{"compound": "monoclinic HfO2", "system": "interstitial Ru atom, charge -1, spin 1/2, about C1 symmetry, nucleus: Hf with 7 O at 2.04 to 2.24 Å, 4.48 Å from the atom with the most spin", "method": "r²SCAN on HSE06 geometries", "remark": "hardly checked against measurements for such a metal; this charge is never the stable one; the isotropic part lacks core polarization", "A_iso(¹⁷⁷Hf) [MHz]": 21.7, "b(¹⁷⁷Hf) in A∥ = a + 2b [MHz]": 1.82}